| crystal | system | functional | remark | result |
|---|---|---|---|---|
| amorphous oxide with a metal composition of In:Ga:Zn = 2:1:1 | O atom (bonded to 1 In and 3 Zn; 3.16 Å from the defect) at an O vacancy (charge +2; the missing O was bonded to 3 In and 1 Zn; nearest metals In at 2.4 Å, Zn at 2.5 Å, In at 2.6 Å, In at 2.6 Å and In at 3.4 Å) | r²SCAN | such values missed their lab check; a learned potential made the glass | electric quadrupole coupling constant C_Q of the O-17 nucleus -3.91 MHz; quadrupolar asymmetry 0.49 |
| Ga2O3 in the amorphous phase | O atom (bonded to 3 Ga; 3.06 Å from the defect) at interstitial H (charge -1; as a hydroxyl; nearest metals Ga at 2.4 Å, Ga at 2.4 Å, Ga at 2.8 Å, Ga at 3.2 Å and Ga at 3.4 Å) | HSE06 on r²SCAN geometries | such values missed their lab check; a learned potential made the glass; metals trap two of the electrons, and in HSE06 such forms are almost never as stable as charge +1; includes a lasting rearrangement of the glass | electric quadrupole coupling constant C_Q of the O-17 nucleus 6.42 MHz |
| low-density amorphous structure of InGaZnO4 at 4.75 grams per cubic centimetre | O atom (bonded to 1 In, 1 Ga and 2 Zn; 2.65 Å from the defect) at an O vacancy (charge 0; the missing O was bonded to 2 In, 1 Ga and 1 Zn; nearest metals Ga at 2.0 Å, Zn at 2.5 Å, In at 2.6 Å, In at 2.9 Å and Zn at 3.3 Å) | r²SCAN | such values missed their lab check; a learned potential made the glass | electric quadrupole coupling constant C_Q of the O-17 nucleus -2.43 MHz; quadrupolar asymmetry 0.85 |
| amorphous oxide with a metal composition of In:Ga:Zn = 1:1:4 | O atom (bonded to 1 In, 1 Ga and 1 Zn; 3.14 Å from the defect) at interstitial H (charge -1; as a hydroxyl; nearest metals Zn at 2.4 Å, Zn at 2.6 Å, Zn at 2.6 Å, Ga at 2.7 Å and In at 2.7 Å) | r²SCAN | such values missed their lab check; a learned potential made the glass; the structure isn't a minimum in HSE06; it may ionize in a larger cell; metals trap two of the electrons, and in HSE06 such forms are almost never as stable as charge +1 | electric quadrupole coupling constant C_Q of the O-17 nucleus 5.15 MHz; quadrupolar asymmetry 0.48 |
| amorphous oxide with a metal composition of In:Ga:Zn = 2:1:2 | O atom (bonded to 2 In and 1 Ga; 3.22 Å from the defect) at an O vacancy (charge 0; the missing O was bonded to 1 In and 3 Zn; nearest metals Zn at 1.5 Å, Zn at 1.6 Å, In at 2.0 Å, Zn at 3.1 Å and Ga at 3.6 Å) | HSE06 on r²SCAN geometries | such values missed their lab check; a learned potential made the glass | electric quadrupole coupling constant C_Q of the O-17 nucleus 4.41 MHz |
| amorphous oxide with a metal composition of In:Ga:Zn = 2:2:1 | O atom (of a hydroxyl; neighbours In at 2.17 Å (which has 6 O), In at 2.24 Å (6 O), In at 2.28 Å (6 O); H at 0.988 Å; 0.99 Å from the defect) at interstitial H (charge +1; as a hydroxyl; nearest metals In at 2.3 Å, Ga at 2.6 Å, In at 2.6 Å, In at 2.7 Å and Ga at 2.9 Å) | LAK on r²SCAN geometries | such values missed their lab check; a learned potential made the glass | electric quadrupole coupling constant C_Q of the O-17 nucleus -4.73 MHz; quadrupolar asymmetry 0.58 |
| amorphous In-Zn-O with In:Zn = 1:5 | O atom (bonded to 1 In and 3 Zn; 3.88 Å from the defect) at interstitial H (charge +1; as a hydroxyl; nearest metals Zn at 2.4 Å, Zn at 2.4 Å, Zn at 2.6 Å, Zn at 2.7 Å and Zn at 2.7 Å) | r²SCAN | such values missed their lab check; a learned potential made the glass | electric quadrupole coupling constant C_Q of the O-17 nucleus -2.94 MHz; quadrupolar asymmetry 0.29 |
| amorphous oxide with a metal composition of In:Ga:Zn = 1:3:2 | O atom (bonded to 2 Ga and 1 Zn at 1.84 to 2.03 Å), defect-free, quenched sample 7 | LAK on r²SCAN geometries | such values missed their lab check; a learned potential made the glass | electric quadrupole coupling constant C_Q of the O-17 nucleus 5.04 MHz |
| amorphous oxide with a metal composition of In:Ga:Zn = 4:2:3 | O atom (bonded to 1 In, 1 Ga and 1 Zn; 3.99 Å from the defect) at an O vacancy holding one H (charge +1; as H on metal; the missing O was bonded to 3 In and 1 Zn; nearest metals In at 1.9 Å, Zn at 2.0 Å, In at 2.5 Å, In at 3.1 Å and Zn at 3.5 Å) | HSE06 on r²SCAN geometries | such values missed their lab check; a learned potential made the glass | electric quadrupole coupling constant C_Q of the O-17 nucleus 4.38 MHz |
| amorphous In-Ga-O with In:Ga = 3:1 | O atom (bonded to 3 In; 1.78 Å from the defect) at interstitial H (charge +1; as a hydroxyl; nearest metals In at 2.5 Å, In at 2.6 Å, In at 2.8 Å, In at 2.9 Å and In at 2.9 Å) | LAK on r²SCAN geometries | such values missed their lab check; a learned potential made the glass | electric quadrupole coupling constant C_Q of the O-17 nucleus 3.18 MHz |
| amorphous oxide with a metal composition of In:Ga:Zn = 5:1:3 | O atom (bonded to 3 In and 1 Zn at 2.03 to 2.27 Å), defect-free, quenched sample 2 | r²SCAN with semicore states | such values missed their lab check; a learned potential made the glass | electric quadrupole coupling constant C_Q of the O-17 nucleus 3.79 MHz |
| amorphous oxide with a metal composition of In:Ga:Zn = 1:1:2 | O atom (bonded to 3 In; 3.09 Å from the defect) at an O vacancy holding one H (charge +1; as H on metal; the missing O was bonded to 1 In, 1 Ga and 2 Zn; nearest metals Zn at 1.9 Å, Zn at 1.9 Å, In at 2.3 Å, Ga at 2.9 Å and Ga at 3.6 Å) | r²SCAN | such values missed their lab check; a learned potential made the glass | electric quadrupole coupling constant C_Q of the O-17 nucleus 2.95 MHz; quadrupolar asymmetry 0.14 |
| amorphous Ga-Zn-O with Ga:Zn = 1:5 | O atom (bonded to 1 Ga and 2 Zn; 2.87 Å from the defect) at an O vacancy holding one H (charge -1; as H on metal; the missing O was bonded to 1 Ga and 3 Zn; nearest metals Zn at 1.4 Å, Zn at 1.9 Å, Zn at 2.0 Å, Ga at 2.3 Å and Zn at 3.3 Å) | HSE06 on r²SCAN geometries | such values missed their lab check; a learned potential made the glass; it may ionize in a larger cell; metals trap two of the electrons, and in HSE06 such forms are almost never as stable as charge +1; the sign means little, as η is near 1 | electric quadrupole coupling constant C_Q of the O-17 nucleus 4.67 MHz |
| amorphous In-Zn-O with In:Zn = 1:1 | O atom (bonded to 2 In and 1 Zn at 1.93 to 2.13 Å), defect-free, quenched sample 1 | LAK on r²SCAN geometries | such values missed their lab check; a learned potential made the glass | electric quadrupole coupling constant C_Q of the O-17 nucleus 3.63 MHz |
| amorphous In-Ga-O with In:Ga = 1:2 | O atom (bonded to 1 In and 3 Ga; 3.11 Å from the defect) at an O vacancy holding one H (charge +1; as H on metal; the missing O was bonded to 1 In and 2 Ga; nearest metals Ga at 1.9 Å, Ga at 2.0 Å, In at 2.3 Å, In at 3.3 Å and Ga at 3.5 Å) | r²SCAN | such values missed their lab check; a learned potential made the glass | electric quadrupole coupling constant C_Q of the O-17 nucleus 1.90 MHz; quadrupolar asymmetry 0.50 |
| amorphous oxide with a metal composition of In:Ga:Zn = 4:1:1 | O atom (bonded to 2 In and 1 Ga; 2.79 Å from the defect) at an O vacancy holding one H (charge +1; as H on metal; the missing O was bonded to 3 In and 1 Ga; nearest metals In at 2.2 Å, In at 2.2 Å, In at 2.3 Å, Ga at 2.4 Å and In at 3.1 Å) | r²SCAN | such values missed their lab check; a learned potential made the glass | electric quadrupole coupling constant C_Q of the O-17 nucleus 4.50 MHz; quadrupolar asymmetry 0.28 |
| amorphous In-Zn-O with In:Zn = 5:1 | O atom (bonded to 3 In; 3.71 Å from the defect) at an O vacancy (charge +2; the missing O was bonded to 3 In and 1 Zn; nearest metals Zn at 2.5 Å, In at 2.6 Å, In at 2.7 Å, In at 2.7 Å and In at 3.0 Å) | LAK on r²SCAN geometries | such values missed their lab check; a learned potential made the glass | electric quadrupole coupling constant C_Q of the O-17 nucleus 5.67 MHz |
| amorphous oxide with a metal composition of In:Ga:Zn = 1:2:1 | O atom (bonded to 2 In and 1 Ga at 1.83 to 2.11 Å), defect-free, quenched sample 1 | LAK on r²SCAN geometries | such values missed their lab check; a learned potential made the glass | electric quadrupole coupling constant C_Q of the O-17 nucleus 5.94 MHz |
| amorphous oxide with a metal composition of In:Ga:Zn = 5:1:6 | O atom (bonded to 2 In, 1 Ga and 1 Zn at 1.89 to 2.48 Å), defect-free, quenched sample 4 | LAK on r²SCAN geometries | such values missed their lab check; a learned potential made the glass | electric quadrupole coupling constant C_Q of the O-17 nucleus -2.67 MHz |
| amorphous In-Zn-O with In:Zn = 1:3 | O atom (bonded to 4 Zn; 3.06 Å from the defect) at an O vacancy (charge +2; the missing O was bonded to 2 In and 1 Zn; nearest metals In at 2.3 Å, Zn at 2.3 Å, In at 2.7 Å, Zn at 2.8 Å and Zn at 2.9 Å) | LAK on r²SCAN geometries | such values missed their lab check; a learned potential made the glass | electric quadrupole coupling constant C_Q of the O-17 nucleus 1.72 MHz |
| amorphous Ga-Zn-O with Ga:Zn = 1:1 | O atom (bonded to 2 Ga and 1 Zn at 1.82 to 2.04 Å), defect-free, quenched sample 1 | HSE06 on r²SCAN geometries | such values missed their lab check; a learned potential made the glass | electric quadrupole coupling constant C_Q of the O-17 nucleus 5.87 MHz |
| amorphous In-Zn-O with In:Zn = 1:2 | O atom (bonded to 3 In and 1 Zn; to 2 In and 2 Zn without the defect; 3.84 Å from the defect) at interstitial H (charge +1; as a hydroxyl; nearest metals Zn at 2.5 Å, Zn at 2.5 Å, In at 2.7 Å, In at 2.9 Å and Zn at 3.1 Å) | LAK on r²SCAN geometries | such values missed their lab check; a learned potential made the glass; includes a lasting rearrangement of the glass | electric quadrupole coupling constant C_Q of the O-17 nucleus 2.78 MHz |
| amorphous oxide with a metal composition of In:Ga:Zn = 2:1:3 | O atom (neighbours Ga at 1.90 Å (which has 5 O), In at 2.06 Å (4 O), In at 2.18 Å (6 O); 2.57 Å from the defect) at interstitial H (charge -1; as H on metal; nearest metals Zn at 1.7 Å, In at 2.0 Å, Zn at 3.0 Å, In at 3.0 Å and Zn at 3.5 Å) | r²SCAN | such values missed their lab check; a learned potential made the glass; usually not the lowest form at this charge | electric quadrupole coupling constant C_Q of the O-17 nucleus 4.80 MHz; quadrupolar asymmetry 0.64 |